Computed values

With HSE06, we obtain for C14 Laves phase Cr₂Ti (-2% biaxial strain in the (0001) plane) a calculated band gap of 0.00 eV.
With HSE06, we obtain for MoAg in Pmma (on the lattice of MoPt) a calculated band gap of 0.00 eV.
Calculations on monoclinic C₂₂I₁₄ in C2/m, No. 12 with PBEsol+D3(BJ) yield a calculated band gap of 0.94 eV.
Calculations on CsCdSbP2 in C2/m with HSE06 yield a calculated band gap of 0.47 eV.